First-principles data

With r2SCAN+rVV10, we obtain for GaNbRh2 in No. 139 a mean linear thermal expansion coefficient at room temperature within the full quasi-harmonic approximation (r2SCAN) of 9.1 ×10⁻⁶ K⁻¹ and a proportion of the positive part of the thermal expansion coefficient α at room temperature cancelled by phonons with Grüneisen parameter γ < 0, from the r2SCAN functional of 0.00 %.
Calculations on Zr2ReIn in P4/mmm with r2SCAN meta-GGA yield a mean linear thermal expansion coefficient at room temperature within the full quasi-harmonic approximation (r2SCAN) of 9.3 ×10⁻⁶ K⁻¹, a proportion of the positive part of the thermal expansion coefficient α at room temperature cancelled by phonons with Grüneisen parameter γ < 0, from the r2SCAN functional of 0.00 %, a lowest linear thermal expansion coefficient in any direction at room temperature (r2SCAN) of 2.3 ×10⁻⁶ K⁻¹ and a largest principal thermal expansion coefficient at room temperature calculated with r2SCAN of 21.6 ×10⁻⁶ K⁻¹.
Calculations on MgZr2O5 in Cmcm with r2SCAN meta-GGA yield a mean linear thermal expansion coefficient at room temperature within the full quasi-harmonic approximation (r2SCAN) of 6.1 ×10⁻⁶ K⁻¹, a proportion of the positive part of the thermal expansion coefficient α at room temperature cancelled by phonons with Grüneisen parameter γ < 0, from the r2SCAN functional of 6 %, a lowest linear thermal expansion coefficient in any direction at room temperature (r2SCAN) of 4.4 ×10⁻⁶ K⁻¹ and a largest principal thermal expansion coefficient at room temperature calculated with r2SCAN of 8.5 ×10⁻⁶ K⁻¹.
With r2SCAN meta-GGA, we obtain for 9R-BaMnO3 in No. 166 a mean linear thermal expansion coefficient at room temperature within the full quasi-harmonic approximation (r2SCAN) of 11.5 ×10⁻⁶ K⁻¹ and a proportion of the positive part of the thermal expansion coefficient α at room temperature cancelled by phonons with Grüneisen parameter γ < 0, from the r2SCAN functional of 0.00 %.
Calculations on β-BMo in No. 63 with r2SCAN meta-GGA yield a mean linear thermal expansion coefficient at room temperature within the full quasi-harmonic approximation (r2SCAN) of 5.7 ×10⁻⁶ K⁻¹ and a proportion of the positive part of the thermal expansion coefficient α at room temperature cancelled by phonons with Grüneisen parameter γ < 0, from the r2SCAN functional of 0.00 %.
With r2SCAN meta-GGA, we obtain for Nb8O14Sr in No. 55 a mean linear thermal expansion coefficient at room temperature within the full quasi-harmonic approximation (r2SCAN) of 6.8 ×10⁻⁶ K⁻¹ and a proportion of the positive part of the thermal expansion coefficient α at room temperature cancelled by phonons with Grüneisen parameter γ < 0, from the r2SCAN functional of 0.00 %.
Calculations on Sc2Ti2O7 in C2/m with r2SCAN meta-GGA yield a mean linear thermal expansion coefficient at room temperature within the full quasi-harmonic approximation (r2SCAN) of 2.7 ×10⁻⁶ K⁻¹ and a proportion of the positive part of the thermal expansion coefficient α at room temperature cancelled by phonons with Grüneisen parameter γ < 0, from the r2SCAN functional of 45 %.
Calculations on verneite (Al2Ca3F14Na2) with r2SCAN+rVV10 yield a mean linear thermal expansion coefficient at room temperature within the full quasi-harmonic approximation (r2SCAN) of 20.0 ×10⁻⁶ K⁻¹ and a proportion of the positive part of the thermal expansion coefficient α at room temperature cancelled by phonons with Grüneisen parameter γ < 0, from the r2SCAN functional of 0.00 %.
Calculations on NaCaYCdF8 in I-4m2 with r2SCAN meta-GGA yield a mean linear thermal expansion coefficient at room temperature within the full quasi-harmonic approximation (r2SCAN) of 22.9 ×10⁻⁶ K⁻¹ and a proportion of the positive part of the thermal expansion coefficient α at room temperature cancelled by phonons with Grüneisen parameter γ < 0, from the r2SCAN functional of 0.00 %.
With r2SCAN meta-GGA, we obtain for N6Zr5 in No. 12 a mean linear thermal expansion coefficient at room temperature within the full quasi-harmonic approximation (r2SCAN) of 8.2 ×10⁻⁶ K⁻¹ and a proportion of the positive part of the thermal expansion coefficient α at room temperature cancelled by phonons with Grüneisen parameter γ < 0, from the r2SCAN functional of 0.00 %.
With r2SCAN+rVV10, we obtain for cubic Laves phase Al2La a mean linear thermal expansion coefficient at room temperature within the full quasi-harmonic approximation (r2SCAN) of 11.7 ×10⁻⁶ K⁻¹ and a proportion of the positive part of the thermal expansion coefficient α at room temperature cancelled by phonons with Grüneisen parameter γ < 0, from the r2SCAN functional of 0.00 %.
As measured, LiNbO3 (R3c) has a linear thermal expansion coefficient of 10 10⁻⁶/K (273 to 673 K, mean linear coefficient). With r2SCAN+rVV10, we obtain for trigonal LiNbO3 a mean linear thermal expansion coefficient at room temperature within the full quasi-harmonic approximation (r2SCAN) of 12.6 ×10⁻⁶ K⁻¹, a proportion of the positive part of the thermal expansion coefficient α at room temperature cancelled by phonons with Grüneisen parameter γ < 0, from the r2SCAN functional of 0.00 %, a lowest linear thermal expansion coefficient in any direction at room temperature (r2SCAN) of 5.6 ×10⁻⁶ K⁻¹ and a largest principal thermal expansion coefficient at room temperature calculated with r2SCAN of 15.0 ×10⁻⁶ K⁻¹.
With r2SCAN+rVV10, we obtain for Sn3Zr5 in No. 193 a mean linear thermal expansion coefficient at room temperature within the full quasi-harmonic approximation (r2SCAN) of 8.2 ×10⁻⁶ K⁻¹ and a proportion of the positive part of the thermal expansion coefficient α at room temperature cancelled by phonons with Grüneisen parameter γ < 0, from the r2SCAN functional of 0.00 %.
Calculations on C2SiV4 in No. 63 with r2SCAN meta-GGA yield a mean linear thermal expansion coefficient at room temperature within the full quasi-harmonic approximation (r2SCAN) of 6.7 ×10⁻⁶ K⁻¹ and a proportion of the positive part of the thermal expansion coefficient α at room temperature cancelled by phonons with Grüneisen parameter γ < 0, from the r2SCAN functional of 0.00 %.
Calculations on AlGeSc in No. 63 with r2SCAN meta-GGA yield a mean linear thermal expansion coefficient at room temperature within the full quasi-harmonic approximation (r2SCAN) of 13.1 ×10⁻⁶ K⁻¹, a proportion of the positive part of the thermal expansion coefficient α at room temperature cancelled by phonons with Grüneisen parameter γ < 0, from the r2SCAN functional of 0.00 %, a lowest linear thermal expansion coefficient in any direction at room temperature (r2SCAN) of 12.2 ×10⁻⁶ K⁻¹ and a largest principal thermal expansion coefficient at room temperature calculated with r2SCAN of 12.6 ×10⁻⁶ K⁻¹.
With r2SCAN+rVV10, we obtain for wurtz-stannite CdCu2Se4Si a mean linear thermal expansion coefficient at room temperature within the full quasi-harmonic approximation (r2SCAN) of 9.6 ×10⁻⁶ K⁻¹ and a proportion of the positive part of the thermal expansion coefficient α at room temperature cancelled by phonons with Grüneisen parameter γ < 0, from the r2SCAN functional of 11 %.